Compound & Symmetry & Functional & Remark & Magnetic moment [μB per atom] & measured \\
\hline
C15 ZrV2 & Fd-3m & RPBE & - & 0.0 & - \\
A15 GaCr$_{3}$ & - & rVV10 & - & 0.0 & - \\
Cu$_{12}$Sb$_{4}$S$_{13}$ tetrahedrite & - & vdW-DF-cx & - & 0.0 & - \\
C14 Mn$_{2}$Hf & P6$_{3}$/mmc & r²SCAN & in a magnetic state that probably isn't this functional's lowest, since another run in it finds one of lower formation energy & 0.4 & - \\
monoclinic VLaI$_{5}$O$_{16}$ & P2$_{1}$/c & r2SCAN+D3 & - & 0.0 & - \\
cubic Ga$_{5}$Gd$_{3}$O$_{12}$ & Ia$\bar{3}$d & AM05 & in its own antiferromagnetic order & 0.0 & - \\
hexagonal FeGe & P6/mmm & HSEsol & - & 1.3 & FeGe (B20, P213): saturation moment per atom = 0.5 μB (bulk, field-saturated helimagnet) \\
monoclinic CoPS$_{3}$ & C2/m & r2SCAN+D3 & D3 may have made this false; in its own antiferromagnetic order & 0.0 & - \\